| compound | space group | case | functional | result |
|---|---|---|---|---|
| trigonal ordered WSe0.5Te1.5 | P3m1 | - | rev-vdW-DF2 | a-axis length 3.476 Å; lattice constant c 13.86 Å; ρ 9.503 g/cm³; avg. NN distance rNN 2.677 Å |
| TiPt2NiSi4 | Pm | +1% biaxial strain in the (010) plane | DFT (PBEsol) | a-axis length 5.520 Å; b 3.429 Å; lattice constant c 6.100 Å; ρ 8.759 g/cm³; avg. NN distance rNN 2.403 Å; shortest Ni nearest-neighbour distance 2.351 Å |